Calculated properties

Crystal, Case, Theory, Remark, Deformation energy of the surface [eV], Deformation energy of the adsorbate [eV], Interaction energy of the deformed adsorbate and surface [eV], Nonlocal dispersion term of the adsorption energy [eV], Zero-point energy change on adsorption [eV], Highest harmonic wavenumber of the adsorbate [cm-1]
SiF4(ads) on surface-fluorinated monoclinic-phase HfO2(-111) with 18.3 F per 100 Å², molecularly adsorbed at 0.76 per nm², r2SCAN+rVV10, "the surface is metastable, as it has a lower form", 0.10, 0.03, -0.60, -0.26, 0.02, 1051